compound; space group; system; method; remark; result
La2Sc4Ge3O2; I4/mmm; (101) surface, 8.4 Å film; HSE12s; -; density of states within about 0.2 eV of the Fermi level 0.468 states/eV per atom
Au2Ca4Ge; R-3m, no. 166; (10-11) surface plane, 8.6-Å-thick slab; r²SCAN+rVV10; doubtful: it includes the strain energy of another functional's geometry; surface energy 0.83 J/m2
K2P2O5F2; C2/c; Cs substituting for K, 1 in 8; PET-MAD-S 1.6+D3(BJ) (machine-learned potential); -; substitution energy 0.33 eV
RhCuF6; R-3, no. 148; Bi_Rh center, 1 of 4 replaced; HSE06; -; "theoretical gap between filled and empty levels 0.326 eV; net spin moment of the cell 8 μB; largest spin moment on one atom 1.126 μB"
TiBi2; Fddd; -; PBEsol; -; density of states within about 0.4 eV of the Fermi level 0.593 states/eV per atom
SbSeCl; P2_1/m, no. 11; -; r²SCAN+D3(BJ); doubtful: it relaxed to a cell whose proportions differ from the given one's by over 8%; hole mass (harmonic mean over directions) 1.478 m_e
CdHgO2; Pmmn; -; PBEsol+D3(BJ); doubtful: it includes the strain energy of another functional's geometry; energy of mixing from HgO and CdO in the Pnma structure 67.29 meV/atom
SrYCuSTe2; Cmcm; -; r2SCAN; -; energy of formation -1.59 eV/atom